{"formula": "orthorhombic Y2Al3N5 (yttrium aluminum nitride)", "sg": "Immm", "xc": "r²SCAN", "density ρ [g/cc]": 4.907, "mean NN distance [Å]": 2.124, "unit-cell parameter a [Å]": 3.093, "lattice parameter b [Å]": 4.608, "unit-cell parameter c [Å]": 15.61, "⟨dNN⟩ (Al site, 6-fold coordination) [Å]": 2.194}
{"formula": "CuPt-ordered InP0.5As0.5", "case": "-0.5% uniaxial strain along [0001]", "xc": "PET-MAD-S 1.6+D3(BJ) (machine-learned potential)", "atomic volume [Å^3/atom]": 26.6}